DFT results

Q: What does rev-vdW-DF2//r2SCAN+rVV10 give for the reaction O-Ni(C5H5)* + H2S → O-Ni(SH)* + CpH (co-reactant's ligand exchange; following O-H* + NiCp2 → O-Ni(C5H5)* + CpH; the grafted Ni is bonded to one O of the surface) on α-cristobalite SiO2(101) with 4.9 single silanols per nm² (1.63 nm² cell) (remark: r2SCAN+rVV10 missed its lab check on barriers; a spin crossing wasn't calculated)?
A: The forward reaction barrier from the adsorbed state is 0.84 eV, the relative energy of the transition state (zero = separated reactants) is 0.11 eV, the ΔE‡_rev (adsorbed products) is 1.06 eV and the ΔE‡_overall, largest rise from any state to a subsequent one, desorption step included is 1.68 eV.